Q: What does PET-OMat-S (machine-learned potential) give for tetragonal ordered Ta0.5Nb0.5Ru3 (P4/mmm) (uniaxially strained by -1.5% along [100])?
A: The energy relative to the unstrained cell is 2.123 meV/atom and the uniaxial stress, positive in tension is -3.038 GPa.

Q: What does DFT (r2SCAN) give for cubic TiPtSi (F-43m) (-0.8% equibiaxial strain in (001))?
A: The energy relative to the unstrained cell is 1.619 meV/atom and the mean in-plane stress, positive in tension is -1.851 GPa.

Q: What does DFT (PBE) give for monoclinic ordered Zn0.5Hg0.5S0.5Te0.25Se0.25 (Pm) (-0.5% equibiaxial strain in (001))?
A: The energy relative to the unstrained cell is 0.378 meV/atom and the mean in-plane stress, positive in tension is -0.408 GPa.

Task: estimate the MEAM (force field) result for rock-salt TiN (Fm-3m) (+1% biaxial strain in the (110) plane).
Answer: energy relative to the unstrained cell 3.802 meV/atom and mean in-plane stress, positive in tension 6.272 GPa

Task: estimate the rigid-ion Morse (force field) result for orthorhombic ordered Sn0.5Ge0.5O2 (Pmn2_1) (-1.6% equibiaxial strain in (001)).
Answer: energy relative to the unstrained cell 6.901 meV/atom and mean in-plane stress, positive in tension -6.584 GPa

Q: What does SevenNet-l3i5 (machine-learned potential) give for monoclinic SnSi5C6 (Cm) (-1% equibiaxial strain in (001))?
A: The energy relative to the unstrained cell is 3.403 meV/atom and the mean in-plane stress, positive in tension is -4.941 GPa.

Q: What does PET-OMat-S (machine-learned potential) give for CuPt2FeO4 (C2/m) (+1.5% biaxial strain in the (010) plane) (remark: doubtful: it relaxed to a cell whose proportions differ from the given one's by over 8%)?
A: The energy relative to the unstrained cell is 5.542 meV/atom and the mean in-plane stress, positive in tension is 5.103 GPa.

Q: What does CHGNet 0.3.0+D3(BJ) (machine-learned potential) give for orthorhombic BiTaTe4 (Pmn2_1) (+1.6% (001) biaxial strain, out-of-plane dimension fixed)?
A: The energy relative to the unstrained cell is 2.447 meV/atom and the mean in-plane stress, positive in tension is 0.743 GPa.